Relaxed structures from a DFT study of Sn on C's site at the 30° Shockley partial in C (Fd-3m)

They can include metastable forms and reference structures, such as a clean host or a free molecule. Learned potentials proposed many of the starting structures, and made any amorphous part.

The defect in the dipole's cell (C575Sn), relaxed in r2SCAN:
576
Lattice="13.4648 -12.3769 0.6472 12.7765 12.3769 -0.4994 0 0 10.0687" pbc="T T T"
C 7.866 5.92 -0.176
C 10.815 3.854 -0.057
C 16.616 4.381 -0.077
C 12.257 5.908 -0.054
C 16.602 5.912 -0.087
C 9.334 6.43 -0.11
C 18.039 6.432 -0.13
C 9.345 7.981 -0.091
C 9.4 1.791 -0.024
C 13.776 1.803 0.01
C 10.848 2.315 -0.017
C 15.211 2.322 -0.013
C 15.179 3.86 -0.045
C 12.268 4.368 -0.045
C 13.71 6.419 -0.05
C 13.718 7.957 -0.035
C 10.818 8.483 -0.042
C 15.167 8.467 -0.044
C 10.855 10.024 0.008
C 15.191 10.004 -0.008
C 12.328 10.536 0.032
C 8.111 -0.284 0.133
C 12.398 -0.254 0.084
C 9.503 0.252 0.076
C 8.133 -1.844 0.206
C 18.389 -4.358 0.308
C 6.723 -3.937 0.311
C 6.727 -2.45 0.303
C 5.27 -4.428 0.373
C 19.861 -3.828 0.379
C 19.858 -2.252 0.361
C 3.848 -1.862 0.467
C 21.377 -1.773 0.605
C 3.884 -0.284 0.559
C 2.504 0.244 0.623
C 2.632 1.81 0.741
C 25.878 -0.277 0.761
C 24.458 0.257 0.799
C 4.134 2.314 0.804
C 21.503 -0.222 0.87
C 4.169 3.861 0.863
C 21.663 2.385 0.991
C 21.674 3.909 1.006
C 5.652 4.359 0.977
C 7.132 6.446 1.042
C 20.227 1.903 1.113
C 8.61 3.846 1.139
C 18.78 4.411 1.108
C 18.766 5.931 1.101
C 6.023 -0.434 1.202
C 7.183 1.748 1.155
C 15.949 1.812 1.246
C 8.638 2.3 1.188
C 17.375 2.34 1.2
C 13.003 3.855 1.224
C 17.347 3.877 1.168
C 10.072 4.366 1.179
C 14.448 4.37 1.214
C 10.066 5.913 1.168
C 14.435 5.906 1.205
C 11.528 6.423 1.199
C 15.88 6.42 1.185
C 11.539 7.965 1.218
C 15.885 7.952 1.194
C 13 8.474 1.234
C 14.58 -0.252 1.331
C 18.893 -0.207 1.312
C 11.657 0.26 1.332
C 16.011 0.27 1.304
C 11.594 1.8 1.266
C 13.037 2.316 1.257
C 13.034 10.015 1.277
C 14.493 10.528 1.278
C 11.747 -10.552 1.382
C 13.207 -10.041 1.384
C 13.239 -8.492 1.428
C 14.705 -7.976 1.448
C 11.799 -5.911 1.417
C 11.783 -4.357 1.439
C 13.236 -3.849 1.436
C 13.202 -2.308 1.405
C 10.278 -1.791 1.411
C 14.647 -1.793 1.397
C 10.221 -0.256 1.356
C 7.343 0.208 1.351
C 10.342 -7.963 1.466
C 10.336 -6.427 1.468
C 14.721 -6.427 1.464
C 16.192 -5.916 1.494
C 16.178 -4.366 1.484
C 8.871 -3.871 1.491
C 17.641 -3.845 1.525
C 8.852 -2.333 1.461
C 17.605 -2.297 1.477
C 6.004 -1.906 1.55
C 19.06 -1.749 1.509
C 20.213 0.431 1.461
C 19.136 -6.45 1.616
C 7.43 -5.934 1.552
C 7.436 -4.412 1.552
C 20.603 -4.364 1.686
C 4.551 -3.917 1.656
C 4.568 -2.393 1.671
C 22.083 -3.871 1.8
C 4.736 0.212 1.794
C 22.113 -2.326 1.859
C 23.612 -1.828 1.921
C 1.785 -0.284 1.861
C 0.367 0.237 1.891
C 23.736 -0.267 2.038
C 22.354 0.269 2.103
C 4.867 1.764 2.06
C 22.385 1.848 2.194
C 6.387 2.249 2.304
C 6.39 3.824 2.286
C 20.947 4.423 2.287
C 7.864 5.92 2.341
C 19.5 2.449 2.36
C 19.496 3.935 2.352
C 7.862 4.357 2.357
C 16.621 4.381 2.44
C 16.607 5.913 2.43
C 9.332 6.43 2.408
C 18.048 6.432 2.387
C 9.343 7.982 2.427
C 18.123 0.289 2.53
C 9.393 1.787 2.497
C 13.78 1.804 2.527
C 18.095 1.849 2.458
C 10.846 2.311 2.501
C 15.215 2.322 2.504
C 10.813 3.852 2.461
C 15.182 3.86 2.472
C 12.267 4.367 2.473
C 12.257 5.908 2.464
C 13.71 6.419 2.467
C 13.72 7.959 2.482
C 10.816 8.483 2.477
C 15.172 8.469 2.473
C 10.852 10.024 2.528
C 15.204 10.008 2.507
C 13.92 -10.587 2.616
C 12.506 -6.409 2.644
C 12.46 -1.792 2.649
C 12.406 -0.252 2.599
C 16.732 -0.239 2.587
C 9.465 0.248 2.606
C 13.84 0.263 2.579
C 12.324 10.535 2.553
C 11.044 -10.028 2.667
C 15.391 -10.047 2.652
C 11.063 -8.485 2.701
C 15.432 -8.498 2.704
C 12.513 -7.979 2.691
C 9.568 -5.916 2.725
C 13.994 -5.902 2.711
C 9.596 -4.371 2.731
C 13.979 -4.362 2.704
C 11.035 -3.806 2.681
C 15.437 -3.848 2.718
C 11.012 -2.291 2.659
C 15.396 -2.307 2.68
C 8.113 -1.828 2.726
C 16.842 -1.782 2.687
C 8.021 -0.295 2.661
C 16.913 -7.99 2.752
C 8.148 -6.435 2.778
C 16.952 -6.433 2.76
C 18.408 -5.923 2.832
C 18.396 -4.357 2.822
C 6.708 -3.896 2.832
C 6.696 -2.35 2.823
C 5.27 -4.42 2.891
C 19.866 -3.831 2.893
C 19.867 -2.264 2.874
C 3.883 -1.862 2.982
C 21.397 -1.784 3.109
C 3.989 -0.305 3.064
C 2.551 0.238 3.123
C 20.269 0.427 3.171
C 25.867 -0.279 3.289
C 21.578 -0.233 3.319
C 24.444 0.248 3.324
C 2.644 1.802 3.253
C 4.139 2.306 3.317
C 4.174 3.858 3.377
C 20.252 1.899 3.535
C 21.671 2.387 3.489
C 21.679 3.911 3.517
C 5.653 4.357 3.493
C 18.784 4.412 3.636
C 18.773 5.932 3.63
C 7.13 6.446 3.562
C 11.643 -5.794 3.712
C 7.161 1.74 3.682
C 8.632 2.293 3.707
C 17.375 2.342 3.723
C 8.606 3.842 3.658
C 13.004 3.854 3.74
C 17.349 3.878 3.692
C 10.071 4.364 3.696
C 14.449 4.369 3.73
C 10.064 5.911 3.685
C 14.436 5.906 3.721
C 11.527 6.422 3.716
C 15.88 6.419 3.702
C 15.884 7.949 3.713
C 11.539 7.964 3.734
C 18.971 -0.203 3.761
C 11.662 0.257 3.842
C 16.007 0.271 3.83
C 11.596 1.799 3.781
C 15.949 1.813 3.769
C 13.038 2.315 3.774
C 13.001 8.473 3.751
C 13.036 10.013 3.792
C 14.495 10.528 3.792
C 11.74 -10.571 3.897
C 13.222 -10.086 3.874
C 13.25 -8.574 3.923
C 10.293 -6.409 3.942
C 11.752 -4.316 3.91
C 13.244 -3.845 3.947
C 13.204 -2.308 3.923
C 10.283 -1.802 3.926
C 14.65 -1.788 3.916
C 10.231 -0.261 3.868
C 14.578 -0.249 3.856
C 7.268 0.205 3.936
C 10.345 -7.968 3.975
C 14.72 -7.985 3.965
C 14.806 -6.412 3.963
C 16.242 -5.915 3.983
C 16.197 -4.352 3.996
C 8.875 -3.874 4.004
C 17.653 -3.836 4.039
C 8.856 -2.336 3.974
C 17.619 -2.285 3.992
C 19.085 -1.739 4.016
C 19.134 -6.451 4.135
C 7.442 -5.934 4.066
C 7.441 -4.413 4.061
C 20.601 -4.363 4.205
C 4.548 -3.921 4.179
C 4.559 -2.401 4.208
C 5.979 -1.904 4.16
C 22.079 -3.869 4.321
C 22.107 -2.32 4.382
C 23.6 -1.825 4.445
C 1.796 -0.284 4.37
C 0.377 0.238 4.407
C 4.656 0.218 4.378
C 5.968 -0.433 4.524
C 23.686 -0.266 4.574
C 22.239 0.278 4.633
C 4.845 1.773 4.589
C 22.335 1.821 4.715
C 6.38 2.26 4.825
C 6.387 3.827 4.806
C 20.958 4.416 4.807
C 19.536 2.35 4.875
C 19.519 3.895 4.866
C 7.862 4.357 4.875
C 7.863 5.919 4.859
C 16.606 5.912 4.947
C 9.332 6.429 4.925
C 18.048 6.432 4.905
C 9.343 7.98 4.944
C 18.219 0.303 5.037
C 9.402 1.787 5.011
C 13.777 1.802 5.045
C 18.121 1.834 4.971
C 10.849 2.313 5.017
C 15.212 2.322 5.021
C 10.814 3.853 4.977
C 15.18 3.86 4.989
C 12.268 4.367 4.989
C 16.619 4.382 4.957
C 12.257 5.907 4.981
C 13.71 6.419 4.985
C 13.718 7.957 5
C 10.817 8.482 4.993
C 15.168 8.466 4.99
C 10.855 10.022 5.044
C 15.192 10.003 5.027
C 13.925 -10.581 5.144
C 12.399 -0.257 5.119
C 16.779 -0.233 5.092
C 9.505 0.245 5.111
C 13.833 0.26 5.098
C 12.328 10.535 5.068
C 10.997 -10.076 5.191
C 15.395 -10.05 5.171
C 11.036 -8.564 5.222
C 15.439 -8.503 5.222
C 12.514 -8.31 5.204
Sn 12.541 -6.428 5.239
C 14.315 -5.8 5.243
C 14.049 -4.316 5.23
C 11.038 -3.849 5.228
C 15.471 -3.798 5.239
C 11.017 -2.313 5.195
C 15.42 -2.28 5.198
C 8.137 -1.848 5.24
C 12.459 -1.8 5.172
C 16.861 -1.766 5.202
C 8.113 -0.287 5.168
C 16.915 -7.993 5.272
C 8.17 -6.433 5.311
C 16.945 -6.437 5.293
C 9.608 -5.906 5.271
C 9.601 -4.375 5.26
C 18.393 -4.356 5.343
C 6.729 -3.939 5.346
C 6.73 -2.453 5.337
C 18.403 -5.924 5.359
C 5.274 -4.429 5.408
C 19.862 -3.828 5.413
C 19.859 -2.252 5.397
C 3.849 -1.863 5.502
C 21.376 -1.777 5.642
C 3.884 -0.286 5.595
C 2.503 0.242 5.66
C 25.878 -0.28 5.8
C 24.456 0.247 5.837
C 2.632 1.807 5.779
C 4.134 2.313 5.841
C 21.499 -0.228 5.907
C 4.17 3.86 5.901
C 21.66 2.38 6.029
C 21.674 3.908 6.045
C 5.652 4.358 6.014
C 18.784 4.412 6.144
C 18.773 5.932 6.14
C 7.13 6.446 6.081
C 6.024 -0.435 6.236
C 7.183 1.747 6.189
C 20.227 1.902 6.151
C 8.639 2.298 6.222
C 17.377 2.342 6.235
C 8.61 3.845 6.174
C 17.35 3.878 6.203
C 10.072 4.366 6.213
C 14.449 4.37 6.248
C 10.065 5.912 6.203
C 14.436 5.906 6.238
C 11.527 6.422 6.234
C 15.881 6.42 6.219
C 15.886 7.951 6.228
C 18.895 -0.205 6.348
C 16.014 0.273 6.339
C 11.594 1.798 6.3
C 15.951 1.814 6.282
C 13.037 2.315 6.292
C 13.003 3.854 6.258
C 11.538 7.965 6.252
C 13 8.474 6.269
C 13.034 10.014 6.313
C 14.493 10.528 6.314
C 11.742 -10.571 6.426
C 13.204 -2.308 6.445
C 14.652 -1.788 6.434
C 10.224 -0.263 6.395
C 14.582 -0.249 6.367
C 7.344 0.206 6.386
C 11.658 0.257 6.367
C 13.224 -10.087 6.452
C 13.252 -8.574 6.483
C 10.34 -7.968 6.516
C 14.721 -7.987 6.48
C 14.807 -6.412 6.525
C 16.197 -4.355 6.53
C 11.751 -4.317 6.545
C 8.874 -3.873 6.534
C 13.244 -3.846 6.488
C 8.854 -2.336 6.5
C 17.612 -2.291 6.514
C 10.281 -1.801 6.455
C 19.063 -1.746 6.546
C 20.213 0.43 6.499
C 10.286 -6.409 6.575
C 7.442 -5.933 6.597
C 16.243 -5.918 6.565
C 7.441 -4.412 6.591
C 17.649 -3.84 6.565
C 6.005 -1.908 6.584
C 19.133 -6.451 6.658
C 20.602 -4.364 6.723
C 4.552 -3.917 6.691
C 4.569 -2.394 6.706
C 11.635 -5.797 6.763
C 22.082 -3.872 6.836
C 4.737 0.211 6.829
C 22.112 -2.327 6.896
C 1.786 -0.285 6.901
C 0.368 0.235 6.945
C 23.611 -1.829 6.958
C 23.735 -0.267 7.077
C 22.354 0.27 7.139
C 4.867 1.763 7.096
C 22.385 1.848 7.232
C 6.388 2.248 7.339
C 6.39 3.824 7.322
C 20.947 4.423 7.331
C 19.5 2.449 7.397
C 19.496 3.935 7.389
C 7.862 4.356 7.392
C 7.863 5.919 7.377
C 9.332 6.43 7.443
C 18.048 6.432 7.423
C 9.393 1.787 7.531
C 18.095 1.849 7.494
C 10.846 2.311 7.535
C 15.215 2.322 7.538
C 10.813 3.852 7.495
C 15.182 3.86 7.506
C 12.267 4.367 7.506
C 16.62 4.381 7.474
C 12.257 5.907 7.497
C 16.606 5.913 7.464
C 13.71 6.419 7.501
C 9.343 7.982 7.463
C 13.72 7.958 7.516
C 10.816 8.483 7.512
C 15.172 8.469 7.507
C 15.204 10.009 7.542
C 12.406 -0.252 7.636
C 16.732 -0.238 7.624
C 9.465 0.248 7.642
C 13.84 0.263 7.615
C 18.123 0.289 7.566
C 13.779 1.804 7.562
C 10.852 10.025 7.564
C 12.323 10.536 7.589
C 13.921 -10.59 7.682
C 11.043 -10.028 7.709
C 15.391 -10.048 7.695
C 11.063 -8.484 7.749
C 15.432 -8.499 7.743
C 12.512 -7.978 7.741
C 11.012 -2.291 7.73
C 15.396 -2.307 7.719
C 12.46 -1.791 7.693
C 16.842 -1.783 7.724
C 8.021 -0.295 7.696
C 16.912 -7.991 7.795
C 8.148 -6.434 7.847
C 12.504 -6.408 7.822
C 16.95 -6.434 7.824
C 9.567 -5.915 7.817
C 13.993 -5.901 7.762
C 9.596 -4.37 7.789
C 13.979 -4.362 7.751
C 11.035 -3.806 7.773
C 15.437 -3.849 7.761
C 8.113 -1.828 7.763
C 18.407 -5.924 7.886
C 5.27 -4.42 7.926
C 18.396 -4.357 7.864
C 6.708 -3.896 7.868
C 19.866 -3.831 7.931
C 6.696 -2.35 7.858
C 19.867 -2.263 7.911
C 3.883 -1.862 8.016
C 21.399 -1.782 8.147
C 3.989 -0.305 8.1
C 2.552 0.239 8.159
C 20.27 0.427 8.21
C 25.867 -0.278 8.329
C 2.644 1.804 8.291
C 21.582 -0.228 8.356
C 24.447 0.257 8.364
C 4.139 2.306 8.354
C 4.171 3.858 8.415
C 21.673 2.392 8.526
C 5.652 4.357 8.53
C 20.253 1.899 8.574
C 21.678 3.913 8.556
C 7.131 6.446 8.6
C 7.161 1.741 8.716
C 8.632 2.294 8.741
C 8.606 3.842 8.691
C 17.347 3.877 8.727
C 10.071 4.364 8.73
C 18.78 4.412 8.672
C 10.065 5.911 8.719
C 18.766 5.932 8.669
C 15.878 6.419 8.735
C 15.883 7.95 8.747
C 18.97 -0.206 8.798
C 11.595 1.8 8.816
C 15.948 1.812 8.804
C 13.038 2.316 8.808
C 17.373 2.341 8.758
C 13.004 3.855 8.775
C 14.448 4.37 8.764
C 14.435 5.906 8.755
C 11.528 6.422 8.75
C 11.539 7.964 8.769
C 13.002 8.474 8.785
C 13.036 10.014 8.826
C 14.494 10.531 8.827
C 11.743 -10.552 8.942
C 13.205 -10.041 8.944
C 10.229 -0.254 8.906
C 14.577 -0.251 8.892
C 11.661 0.26 8.877
C 16.004 0.269 8.866
C 13.238 -8.492 8.983
C 10.343 -7.96 9.025
C 14.704 -7.975 8.998
C 10.336 -6.425 9.045
C 14.721 -6.426 9.02
C 11.783 -4.357 9.017
C 16.179 -4.364 9.04
C 8.872 -3.871 9.047
C 13.236 -3.849 8.998
C 8.854 -2.332 9.014
C 13.201 -2.308 8.962
C 17.613 -2.291 9.028
C 10.28 -1.79 8.971
C 14.645 -1.794 8.953
C 7.268 0.206 8.97
C 7.431 -5.935 9.111
C 11.799 -5.91 9.057
C 16.192 -5.915 9.052
C 7.437 -4.412 9.101
C 17.645 -3.842 9.078
C 19.082 -1.741 9.052
C 19.134 -6.45 9.175
C 20.602 -4.362 9.241
C 4.546 -3.92 9.213
C 4.558 -2.401 9.242
C 5.978 -1.903 9.194
C 22.08 -3.868 9.356
C 22.108 -2.317 9.417
C 1.795 -0.279 9.404
C 0.374 0.248 9.441
C 4.657 0.218 9.412
C 23.601 -1.821 9.479
C 5.967 -0.432 9.559
C 23.69 -0.258 9.609
C 4.846 1.773 9.623
C 22.251 0.292 9.668
C 22.352 1.85 9.75
C 6.387 3.827 9.839
C 20.952 4.414 9.842
C 6.38 2.26 9.859
C 19.534 2.348 9.909
C 19.515 3.893 9.9
C 7.862 4.357 9.909
C 18.117 1.83 10.005
C 16.771 -0.242 10.126
C 13.832 0.261 10.133
C 18.214 0.297 10.072
C 13.916 -10.56 10.18
C 11.033 -10.026 10.225
C 15.39 -10.042 10.205
C 11.016 -2.307 10.23
C 15.396 -2.308 10.233
C 12.457 -1.795 10.206
C 16.848 -1.784 10.237
C 11.06 -8.483 10.26
C 15.428 -8.495 10.256
C 12.517 -7.972 10.251
C 16.905 -7.991 10.306
C 8.163 -6.435 10.346
C 12.523 -6.423 10.267
C 16.922 -6.435 10.325
C 9.609 -5.916 10.304
C 13.987 -5.911 10.271
C 9.604 -4.378 10.294
C 13.976 -4.366 10.262
C 15.433 -3.852 10.273
C 11.048 -3.847 10.262
C 18.395 -5.923 10.393
